According to LAK on r2SCAN geometries, GaAlAs2 (space group P-4m2) in which Si replaces 3.12% of the Ga atoms (3.4×10²⁰ cm⁻³) (periodically doped ordered alloy, neutral impurities, r2SCAN cell parameters from before doping, excluding SOC) (remark: the same calculation in HSE06 missed its lab check; the band is ill-defined at some k-points; the sampled k-points may miss some valleys) has a Fermi energy measured from the top of the valence band of 2.057 eV, a doping-induced increase in optical bandgap of 0.115 eV, an electron optical effective mass of 0.317 mₑ and an unscreened plasma frequency of 1.22 eV.

At the r²SCAN level, rutile GeO2 (P42/mnm) doped with W on 2.08% of the Ge sites (7.5×10²⁰ cm⁻³) (neutral dopant superlattice, lattice fixed at the undoped r2SCAN value, D_2h site, without SOC) (remark: the same calculation in HSE06 missed its lab check; another form is close in energy, and other methods may prefer it; dopant states pin the Fermi level, so the carrier count is an estimate) shows a Fermi energy measured from the top of the valence band of 2.792 eV and a doping-induced increase in optical bandgap of 0.377 eV.

At the LAK on r2SCAN geometries level, W-doped InGaZnO4 (R3m, 6.25% of Zn sites, 7.7×10²⁰ cm⁻³) (Ga, Zn in separate layers, ordered array of neutral dopants, undoped-host r2SCAN cell, site point group 3m, SOC off) (remark: the same calculation in HSE06 missed its lab check) shows a Fermi energy measured from the top of the valence band of 3.396 eV, a doping-induced increase in optical bandgap of 1.439 eV, an electron optical effective mass of 0.499 mₑ and an unscreened plasma frequency of 2.06 eV.

According to HSE06 on r2SCAN geometries, the F-43m phase of GaSb with Si-for-Ga substitution at 6.25% of the Ga positions (doping level 1.1×10²¹ cm⁻³) (non-SOC calculation, ordered array of charge-neutral dopants, undoped r2SCAN+rVV10 cell parameters) (remark: this method missed its lab check; the sampled k-points may miss some valleys) has a Fermi energy measured from the top of the valence band of 1.379 eV, a doping-induced increase in optical bandgap of 0.589 eV, an electron optical effective mass of 0.203 mₑ and an unscreened plasma frequency of 2.73 eV.

At the LAK on r2SCAN geometries level, Zr-doped InGaZnO4 (R3m, 4% of In sites, 4.9×10²⁰ cm⁻³) (crystalline, separate Ga and Zn layers, periodic dopants (q = 0), undoped r2SCAN cell, w/o SOC) (remark: the same calculation in HSE06 missed its lab check) shows a Fermi energy measured from the top of the valence band of 2.761 eV, a doping-induced increase in optical bandgap of 0.785 eV, an electron optical effective mass of 0.362 mₑ and an unscreened plasma frequency of 1.37 eV.

At the HSE06 on r2SCAN geometries level, MgZnO2 (Pmc21) with 6.25% of the Mg sites occupied by Ta (1.3×10²¹ cm⁻³) (ordered alloy, periodic array of neutral dopants, at the undoped r2SCAN lattice, site symmetry 1, no spin-orbit coupling) (remark: this method missed its lab check; another form is close in energy, and other methods may prefer it) shows a Fermi energy measured from the top of the valence band of 4.949 eV, a doping-induced increase in optical bandgap of 1.120 eV, an electron optical effective mass of 0.593 mₑ and an unscreened plasma frequency of 1.75 eV.

According to TASK on r2SCAN geometries, In2O3 in the Ia-3 structure with 2.08% substitution of O by I (9.5×10²⁰ cm⁻³) (periodic charge-neutral doping, pristine r2SCAN lattice constants, SOC not included) (remark: the same calculation in HSE06 missed its lab check) has a Fermi energy measured from the top of the valence band of 3.777 eV, a doping-induced increase in optical bandgap of 1.123 eV, an electron optical effective mass of 0.399 mₑ and an unscreened plasma frequency of 1.82 eV.

According to LAK on r2SCAN geometries, InAlP2, P-4m2 phase, with 1.56% of P replaced by S (3.4 × 10^20 cm^-3) (periodically doped ordered alloy, neutral impurities, r2SCAN cell parameters from before doping, excluding SOC) (remark: the same calculation in HSE06 missed its lab check; the sampled k-points may miss some valleys) has a Fermi energy measured from the top of the valence band of 2.468 eV, an electron optical effective mass of 0.464 mₑ and an unscreened plasma frequency of 1.01 eV.